First-principles data

Ga4P3Sb [I-42m], neutral Sb vacancy, 32-atom cell, from the pure elements by DFT-LDA (remark: doubtful: it includes the strain energy of another functional's geometry) => formation energy 3.2 eV
cubic HfMg2O4 [Fd-3m], neutral magnesium-site vacancy (VMg), 28 atoms per supercell, pure elements as reference by PET-OMat-S (machine-learned potential) => formation energy 8.6 eV
rhombohedral Nb2ZrN3 [R32], neutral interstitial carbon (C_i), 48 atoms per supercell, pure elements as reference by r²SCAN+SOC (remark: doubtful: it includes the strain energy of another functional's geometry) => formation energy 4.6 eV
orthorhombic SnRu2La5 [Fmmm], neutral ruthenium-on-lanthanum antisite defect (RuLa) (site 3 of 3), 32 atoms per supercell, pure elements as reference by HSE (remark: doubtful: it includes the strain energy of another functional's geometry) => formation energy 2.0 eV
tetragonal SnCu3 [I4/mmm], neutral copper-site vacancy (VCu) (site 1 of 2), supercell of 32 atoms, under tin-rich conditions by PET-OMat-S (machine-learned potential) => formation energy 0.3 eV
Ca2RuPt3Si4 [P-4m2], neutral Pt vacancy (5-fold site), 30-atom cell, from the pure elements by r²SCAN => formation energy 3.0 eV
monoclinic In2Ta3Se6 [C2], neutral indium-site vacancy (VIn), 33 atoms per supercell, pure elements as reference by r²SCAN => formation energy 0.1 eV
tetragonal Pt6CrHf [P4/mmm], neutral chromium-site vacancy (VCr), 32 atoms per supercell, pure elements as reference by PET-OMat-S (machine-learned potential) => formation energy 1.2 eV
tetragonal Ti2LaSrO6 [I-42m], neutral lanthanum-on-strontium antisite defect (LaSr), 40 atoms per supercell, pure elements as reference by r²SCAN => formation energy -0.1 eV
monoclinic ordered Mg0.25Cd0.625Zn0.125S [Cm], neutral interstitial hydrogen (H_i), 32 atoms per supercell, pure elements as reference by WC (remark: doubtful: it includes the strain energy of another functional's geometry) => formation energy 1.9 eV
Hf2NiSi3 [Fmmm], neutral Ni vacancy, 36-atom cell, from the pure elements by PET-OMat-S (machine-learned potential) => formation energy 1.2 eV
trigonal GaBaGeH [P3m1], neutral germanium self-interstitial (Ge_i), 36 atoms per supercell, pure elements as reference by PET-OMAD-S (machine-learned potential) => formation energy 2.8 eV